* SrMg2Ti2O7 (space group Imm2), -1% uniaxial strain along [100]: RS-DDH calculated band gap 4.32 eV
* Ti$_5$CrSe$_6$ (space group P-31m): PBEsol+SOC calculated band gap 0.00 eV
* AuNiSn (space group P4/nmm), fixed CuNiSn cell: MS-B86bl calculated band gap 0.00 eV
* Cd2AsCl (space group I-42d): GGA-PBEsol calculated band gap 0.52 eV
* Pd$_2$NiSn (space group Fm-3m): LAK calculated band gap 0.00 eV
* lithium orthophosphate (Li$_3$PO$_4$) (space group P-43m): DD-r2SCANH calculated band gap 10.44 eV; vs experiment: Li3PO4 (γ, Pnma): band gap 8.0 eV (single crystal)
* In$_3$AlSb$_2$As$_2$ (space group R3m), (0001) biaxial strain, ε = +2.4%: TPSS calculated band gap 0.00 eV
* WTiSiN (space group Pmm2): r²SCAN calculated band gap 0.00 eV
* ScSbS$_3$ (space group R3c): revPBE0 calculated band gap 3.04 eV
* Ti$_2$PtNiSi$_2$ (space group Pmn2$_1$), fixed Ti$_2$PtPdSi$_2$ cell: TASK calculated band gap 0.00 eV
* Mg2Hg2SSeTe2 (space group Cmm2, #35): sX-LDA calculated band gap 0.90 eV
* Si2GeSn (space group Cm): revTPSS calculated band gap 0.00 eV